DFT results

tetragonal LaPt2Si2 [P4/nmm], r2SCAN-relaxed structure by DFT (PBEsol) => ballistic conductance per unit area across the (001) plane 0.330 ×10¹⁵ S/m², ballistic conductance per unit area across the (100) plane 0.694 ×10¹⁵ S/m², ballistic conductance per unit area across the (110) plane 0.681 ×10¹⁵ S/m², ballistic conductance per unit area across the (101) plane 0.654 ×10¹⁵ S/m², ballistic conductance per unit area across the (111) plane 0.658 ×10¹⁵ S/m²
WAlB MAB phase by r2SCAN meta-GGA (remark: not checked against measurements) => ballistic conductance per unit area across the (001) plane 0.313 ×10¹⁵ S/m², ballistic conductance per unit area across the (100) plane 0.442 ×10¹⁵ S/m², ballistic conductance per unit area across the (010) plane 0.194 ×10¹⁵ S/m², ballistic conductance per unit area across the (110) plane 0.433 ×10¹⁵ S/m², ballistic conductance per unit area across the (101) plane 0.380 ×10¹⁵ S/m², ballistic conductance per unit area across the (011) plane 0.308 ×10¹⁵ S/m²
orthorhombic MgNi2P [Pnma], r2SCAN-relaxed structure, c < b < a by r2SCAN meta-GGA => ballistic conductance per unit area across the (001) plane 0.336 ×10¹⁵ S/m², ballistic conductance per unit area across the (100) plane 0.217 ×10¹⁵ S/m², ballistic conductance per unit area across the (010) plane 0.325 ×10¹⁵ S/m², ballistic conductance per unit area across the (110) plane 0.272 ×10¹⁵ S/m², ballistic conductance per unit area across the (101) plane 0.317 ×10¹⁵ S/m², ballistic conductance per unit area across the (011) plane 0.347 ×10¹⁵ S/m²
trigonal LiTi3S6 [P-3m1], r2SCAN-relaxed structure by LAK (remark: without dispersion, so weakly bound layers or chains may lie too far apart) => ballistic conductance per unit area across the (0001) plane 0.0403 ×10¹⁵ S/m², ballistic conductance per unit area across the (10-10) plane 0.307 ×10¹⁵ S/m², ballistic conductance per unit area across the (11-20) plane 0.309 ×10¹⁵ S/m², ballistic conductance per unit area across the (10-11) plane 0.303 ×10¹⁵ S/m²
tetragonal LaPd2Ge2 [I4/mmm], r2SCAN-relaxed structure by DFT (PBEsol) => ballistic conductance per unit area across the (001) plane 0.728 ×10¹⁵ S/m², ballistic conductance per unit area across the (100) plane 0.519 ×10¹⁵ S/m², ballistic conductance per unit area across the (110) plane 0.518 ×10¹⁵ S/m², ballistic conductance per unit area across the (101) plane 0.583 ×10¹⁵ S/m², ballistic conductance per unit area across the (111) plane 0.554 ×10¹⁵ S/m²
cubic CuBe [Pm-3m] by RPBE (remark: not checked against measurements) => ballistic conductance per unit area across the (001) plane 1.11 ×10¹⁵ S/m², ballistic conductance per unit area across the (110) plane 1.12 ×10¹⁵ S/m², ballistic conductance per unit area across the (111) plane 1.19 ×10¹⁵ S/m², average Sharvin conductance per unit area over all plane orientations 1.14 ×10¹⁵ S/m²
orthorhombic K2SnBi [Pbcm], crystal structure from r2SCAN, cell edges c, a, b in order of increasing length by DFT (PBEsol) (remark: without dispersion, so weakly bound layers or chains may lie too far apart) => ballistic conductance per unit area across the (001) plane 0.194 ×10¹⁵ S/m², ballistic conductance per unit area across the (100) plane 0.0339 ×10¹⁵ S/m², ballistic conductance per unit area across the (010) plane 0.0395 ×10¹⁵ S/m², ballistic conductance per unit area across the (110) plane 0.0369 ×10¹⁵ S/m², ballistic conductance per unit area across the (101) plane 0.146 ×10¹⁵ S/m², ballistic conductance per unit area across the (011) plane 0.177 ×10¹⁵ S/m²
tetragonal Hf2Si [I4/mcm], r2SCAN-relaxed structure by r2SCAN meta-GGA => ballistic conductance per unit area across the (001) plane 0.505 ×10¹⁵ S/m², ballistic conductance per unit area across the (100) plane 0.272 ×10¹⁵ S/m², ballistic conductance per unit area across the (110) plane 0.268 ×10¹⁵ S/m², ballistic conductance per unit area across the (101) plane 0.445 ×10¹⁵ S/m², ballistic conductance per unit area across the (111) plane 0.406 ×10¹⁵ S/m²
cubic Li2PdAl [F-43m], r2SCAN-relaxed structure by r2SCAN with spin–orbit coupling => ballistic conductance per unit area across the (001) plane 0.931 ×10¹⁵ S/m², ballistic conductance per unit area across the (110) plane 0.884 ×10¹⁵ S/m², ballistic conductance per unit area across the (111) plane 0.903 ×10¹⁵ S/m²
orthorhombic Hf2Al3 [Fdd2], crystal structure from r2SCAN, cell edges c, a, b in order of increasing length by DFT (PBEsol) => ballistic conductance per unit area across the (111) plane 0.448 ×10¹⁵ S/m²
hexagonal WNiP2 [P6_3/mmc], r2SCAN-relaxed structure by LAK => ballistic conductance per unit area across the (0001) plane 0.327 ×10¹⁵ S/m², ballistic conductance per unit area across the (10-10) plane 0.316 ×10¹⁵ S/m², ballistic conductance per unit area across the (11-20) plane 0.311 ×10¹⁵ S/m², ballistic conductance per unit area across the (10-11) plane 0.320 ×10¹⁵ S/m²
C15b ZrCu5, r2SCAN-relaxed structure by r2SCAN meta-GGA => ballistic conductance per unit area across the (001) plane 0.642 ×10¹⁵ S/m², ballistic conductance per unit area across the (110) plane 0.676 ×10¹⁵ S/m², ballistic conductance per unit area across the (111) plane 0.659 ×10¹⁵ S/m²
orthorhombic HfCoP [Pnma], geometry optimized at the r²SCAN level, axis convention b < a < c by HSE06 hybrid DFT (remark: its Fermi surface is small, so slight doping could change this greatly) => ballistic conductance per unit area across the (001) plane 0.0323 ×10¹⁵ S/m², ballistic conductance per unit area across the (100) plane 0.0303 ×10¹⁵ S/m², ballistic conductance per unit area across the (010) plane 0.0503 ×10¹⁵ S/m², ballistic conductance per unit area across the (110) plane 0.0466 ×10¹⁵ S/m², ballistic conductance per unit area across the (101) plane 0.0334 ×10¹⁵ S/m², ballistic conductance per unit area across the (011) plane 0.0474 ×10¹⁵ S/m²
W2OsB2 [Pnnm], r2SCAN structure, axes c < a < b by r2SCAN with spin–orbit coupling => ballistic conductance per unit area across the (111) plane 0.537 ×10¹⁵ S/m²
NiAs-type PtBi, r2SCAN-relaxed structure by HSE06 hybrid DFT => ballistic conductance per unit area across the (0001) plane 0.680 ×10¹⁵ S/m², ballistic conductance per unit area across the (10-10) plane 0.809 ×10¹⁵ S/m², ballistic conductance per unit area across the (11-20) plane 0.822 ×10¹⁵ S/m², ballistic conductance per unit area across the (10-11) plane 0.765 ×10¹⁵ S/m²
rocksalt LaSe [Fm-3m], r2SCAN-relaxed structure by HSE06 hybrid DFT (remark: without dispersion, so weakly bound layers or chains may lie too far apart) => ballistic conductance per unit area across the (001) plane 0.586 ×10¹⁵ S/m², ballistic conductance per unit area across the (110) plane 0.618 ×10¹⁵ S/m², ballistic conductance per unit area across the (111) plane 0.629 ×10¹⁵ S/m²
orthorhombic Pd3Te2 [Cmcm], r2SCAN-optimized geometry with lattice parameters a < c < b by HSE06 hybrid DFT => ballistic conductance per unit area across the (001) plane 0.639 ×10¹⁵ S/m², ballistic conductance per unit area across the (100) plane 0.605 ×10¹⁵ S/m², ballistic conductance per unit area across the (010) plane 0.412 ×10¹⁵ S/m², ballistic conductance per unit area across the (110) plane 0.591 ×10¹⁵ S/m², ballistic conductance per unit area across the (101) plane 0.618 ×10¹⁵ S/m², ballistic conductance per unit area across the (011) plane 0.612 ×10¹⁵ S/m²
Li4Ba3Bi4 [Immm], r2SCAN structure, axes a < b < c by HSE06 hybrid DFT (remark: without dispersion, so weakly bound layers or chains may lie too far apart; its Fermi surface is small, so slight doping could change this greatly) => ballistic conductance per unit area across the (111) plane 0.0455 ×10¹⁵ S/m²
orthorhombic BaAl2Si2 [Cmcm], r2SCAN-optimized geometry with lattice parameters a < c < b by r2SCAN meta-GGA => ballistic conductance per unit area across the (111) plane 0.146 ×10¹⁵ S/m²
antiperovskite Ti3InC [Pm-3m], r2SCAN-relaxed structure by LAK => ballistic conductance per unit area across the (001) plane 0.465 ×10¹⁵ S/m², ballistic conductance per unit area across the (110) plane 0.436 ×10¹⁵ S/m², ballistic conductance per unit area across the (111) plane 0.436 ×10¹⁵ S/m²
hexagonal BaZnSn [P6_3/mmc], r2SCAN-relaxed structure by r2SCAN meta-GGA => ballistic conductance per unit area across the (0001) plane 0.0489 ×10¹⁵ S/m², ballistic conductance per unit area across the (10-10) plane 0.0878 ×10¹⁵ S/m², ballistic conductance per unit area across the (11-20) plane 0.0884 ×10¹⁵ S/m², ballistic conductance per unit area across the (10-11) plane 0.0841 ×10¹⁵ S/m²
tetragonal YCo2Si2 [I4/mmm], r2SCAN-relaxed structure by r2SCAN meta-GGA => ballistic conductance per unit area across the (001) plane 0.594 ×10¹⁵ S/m², ballistic conductance per unit area across the (100) plane 0.437 ×10¹⁵ S/m², ballistic conductance per unit area across the (110) plane 0.426 ×10¹⁵ S/m², ballistic conductance per unit area across the (101) plane 0.470 ×10¹⁵ S/m², ballistic conductance per unit area across the (111) plane 0.451 ×10¹⁵ S/m²
tetragonal BaCu8As4 [I4/m], r2SCAN-relaxed structure by DFT (PBEsol) => ballistic conductance per unit area across the (001) plane 0.473 ×10¹⁵ S/m², ballistic conductance per unit area across the (100) plane 0.251 ×10¹⁵ S/m², ballistic conductance per unit area across the (110) plane 0.256 ×10¹⁵ S/m², ballistic conductance per unit area across the (101) plane 0.458 ×10¹⁵ S/m², ballistic conductance per unit area across the (111) plane 0.442 ×10¹⁵ S/m²
hexagonal YRhSn [P-62m], r2SCAN-relaxed structure by DFT (PBEsol) => ballistic conductance per unit area across the (0001) plane 0.517 ×10¹⁵ S/m², ballistic conductance per unit area across the (10-10) plane 0.301 ×10¹⁵ S/m², ballistic conductance per unit area across the (11-20) plane 0.307 ×10¹⁵ S/m², ballistic conductance per unit area across the (10-11) plane 0.473 ×10¹⁵ S/m²
orthorhombic BaCd2 [Imma], r2SCAN-relaxed structure, a < b < c by r2SCAN meta-GGA => ballistic conductance per unit area across the (001) plane 0.240 ×10¹⁵ S/m², ballistic conductance per unit area across the (100) plane 0.276 ×10¹⁵ S/m², ballistic conductance per unit area across the (010) plane 0.226 ×10¹⁵ S/m², ballistic conductance per unit area across the (110) plane 0.270 ×10¹⁵ S/m², ballistic conductance per unit area across the (101) plane 0.265 ×10¹⁵ S/m², ballistic conductance per unit area across the (011) plane 0.244 ×10¹⁵ S/m²
orthorhombic SrPdCd2 [Cmcm], r2SCAN-optimized geometry with lattice parameters a < c < b by r2SCAN with spin–orbit coupling => ballistic conductance per unit area across the (111) plane 0.504 ×10¹⁵ S/m²
orthorhombic CaPdSn2 [Cmcm], r2SCAN-optimized geometry with lattice parameters a < c < b by HSE06 hybrid DFT => ballistic conductance per unit area across the (111) plane 0.419 ×10¹⁵ S/m²
L12 Al3Zr, r2SCAN-relaxed structure by r2SCAN meta-GGA => ballistic conductance per unit area across the (001) plane 0.771 ×10¹⁵ S/m², ballistic conductance per unit area across the (110) plane 0.769 ×10¹⁵ S/m², ballistic conductance per unit area across the (111) plane 0.762 ×10¹⁵ S/m²
ZrTi2Ni9 [R-3m], r2SCAN structure by r2SCAN with spin–orbit coupling => ballistic conductance per unit area across the (0001) plane 0.211 ×10¹⁵ S/m², ballistic conductance per unit area across the (10-10) plane 0.132 ×10¹⁵ S/m², ballistic conductance per unit area across the (11-20) plane 0.128 ×10¹⁵ S/m², ballistic conductance per unit area across the (10-11) plane 0.138 ×10¹⁵ S/m²
CsCl-type LuRh, r2SCAN-relaxed structure by r2SCAN meta-GGA => ballistic conductance per unit area across the (001) plane 0.470 ×10¹⁵ S/m², ballistic conductance per unit area across the (110) plane 0.506 ×10¹⁵ S/m², ballistic conductance per unit area across the (111) plane 0.522 ×10¹⁵ S/m²
covellite CuS [P63/mmc], r2SCAN structure by r2SCAN meta-GGA => ballistic conductance per unit area across the (0001) plane 0.143 ×10¹⁵ S/m², ballistic conductance per unit area across the (10-10) plane 0.419 ×10¹⁵ S/m², ballistic conductance per unit area across the (11-20) plane 0.423 ×10¹⁵ S/m², ballistic conductance per unit area across the (10-11) plane 0.411 ×10¹⁵ S/m²
tetragonal MgAl2 [I4_1/amd] by LAK (remark: not checked against measurements) => ballistic conductance per unit area across the (001) plane 0.891 ×10¹⁵ S/m², ballistic conductance per unit area across the (100) plane 0.987 ×10¹⁵ S/m², ballistic conductance per unit area across the (110) plane 1.02 ×10¹⁵ S/m², ballistic conductance per unit area across the (101) plane 0.983 ×10¹⁵ S/m², ballistic conductance per unit area across the (111) plane 1.02 ×10¹⁵ S/m², average Sharvin conductance per unit area over all plane orientations 0.967 ×10¹⁵ S/m²